* ordered LaCu2Ga0.5Al0.5 (P-3m1): r2SCAN meta-GGA Fermi-level density of states 0.69 per eV per atom
* C8H10I2 (C2/c): r2SCAN with spin–orbit coupling valence-band spin splitting 0.00 meV, k-linear spin-splitting coefficient of the valence band 0.00 eV Å, spin-splitting energy ΔE (CB) 0.00 meV, spin-splitting parameter α of the conduction band 0.00 eV Å
* Al2GaMg8 (Immm): r2SCAN meta-GGA ε_1 at 633 nm -34, imaginary dielectric function ε_2(633 nm) 37
* Fe3Rh12Ru (P4/mmm): r2SCAN meta-GGA mean atoms-in-molecules (AIM) charge on Fe 0.78 e, mean atoms-in-molecules (AIM) charge on Ru 0.25 e, mean atoms-in-molecules (AIM) charge on Rh -0.21 e
* Sc2AuGa (Fm-3m): r2SCAN meta-GGA interband imaginary permittivity ε″ at 3 eV 12, interband imaginary permittivity ε″ at 5 eV 8.8
* AgLaSe4Sn2 (P2/m): r2SCAN+rVV10 formation energy per atom -0.90 eV per atom
* FO6STc (P21/c): r2SCAN+rVV10 shifted to the HSE06 gap n_∞ 1.93, high-frequency dielectric constant 3.73, real part of the complex refractive index at 589 nm 1.99, birefringence in the long-wavelength limit 0.287, birefringence value (Δn) at λ = 589 nm 0.328, Abbe number (ν_d) 20
* stannite-type Cu2MgS4Sn: HSE06 hybrid DFT calculated energy band gap 1.48 eV; vs measured: band gap = 1.6 eV
* Cu4GeZn2 (Cmmm): r2SCAN meta-GGA L* (CIELAB colour) 87, CIELAB red-green coordinate a* 2, CIELAB yellow-blue coordinate b* 6, C* value in CIELAB color space 7
* S4SnThTl2 (P2/m): r2SCAN+rVV10 energy above the convex hull 49 meV atom⁻¹, cohesive energy E_c 4.48 eV per atom, calculated density 6.67 g/cm³, formation energy with SOC -1.084 eV per atom
* CrMnNbTi (F-43m): r2SCAN meta-GGA n(Ti 3d) per atom summed over filled states 2.9, mean energy of the filled titanium 3d states measured from the Fermi level -1.73 eV, n(Nb 4d) per atom summed over filled states 4.4, mean energy of the filled niobium 4d states measured from the Fermi level -2.32 eV, n(Cr 3d) per atom summed over filled states 5.2, mean energy of the filled chromium 3d states measured from the Fermi level -1.79 eV
* Be2F8Fr3 (R-3m): HSE06 hybrid DFT calculated single-spin-channel band gap 9.08 eV
* MnRh2W (P4/mmm): r2SCAN meta-GGA average Bader volume per W atom 14.5 Å³, average Bader volume per Mn atom 10.2 Å³, average Bader volume per Rh atom 15.7 Å³
* Cu2EuGe2 (I4/mmm): r2SCAN meta-GGA C11 171 GPa, C12 27.5 GPa, C13 64.1 GPa, C33 151 GPa, C44 56.3 GPa, C66 40.5 GPa
* NbTiV (P4/nmm): r2SCAN meta-GGA mean atoms-in-molecules (AIM) charge on Ti 0.80 e, mean atoms-in-molecules (AIM) charge on Nb -0.51 e, mean atoms-in-molecules (AIM) charge on V -0.29 e
* AuGe2IrLa (P4/nmm): r2SCAN meta-GGA L* (CIELAB colour) 73, CIELAB red-green coordinate a* 4, CIELAB yellow-blue coordinate b* 5, C* value in CIELAB color space 6
* C14H16N2NiO6 (P21/c): r2SCAN+rVV10 conduction-band effective mass 3.40 mₑ
* C2Cs2O6Zn (R-3m): r2SCAN+rVV10 conduction-band effective mass 0.70 mₑ
* NiO4P (C2): r2SCAN+U net magnetization 0.17 Bohr magnetons per atom
* Ag5F5O (C2/m): HSE06 hybrid DFT calculated energy band gap 0.75 eV
* ordered Sr0.2Ca0.8Te (I4/mmm): r2SCAN shifted to the HSE06 gap with spin–orbit coupling n_∞ 2.41, high-frequency dielectric constant 5.82, real part of the complex refractive index at 589 nm 2.60, birefringence in the long-wavelength limit 0.002, birefringence value (Δn) at λ = 589 nm 0.002, direct absorption edge (α = 1 μm⁻¹) 3.05 eV
* As6Ca3Hf2Ti (C2/m): r2SCAN meta-GGA Ca 3d partial density of states at the Fermi level per eV per Ca atom 0.088, Hf 5d partial density of states at the Fermi level per eV per Hf atom 0.19, Ti 3d partial density of states at the Fermi level per eV per Ti atom 0.42, As 4s partial density of states at the Fermi level per eV per As atom 0.001, As 4p partial density of states at the Fermi level per eV per As atom 0.10
* C12H8Br2CoN4 (Pnnm): r2SCAN+rVV10 effective density of states in the valence band at 300 K 1e+20 cm⁻³, splitting between the top valence band and the next same-spin band 0.00 eV, separation of the valence-band edges of the two spin channels 0.11 eV
* Ti4CuGa (Cmmm): r2SCAN meta-GGA Ti 3d partial density of states at the Fermi level per eV per Ti atom 0.87, Cu 3d partial density of states at the Fermi level per eV per Cu atom 0.20, Ga 4s partial density of states at the Fermi level per eV per Ga atom 0.021, Ga 4p partial density of states at the Fermi level per eV per Ga atom 0.71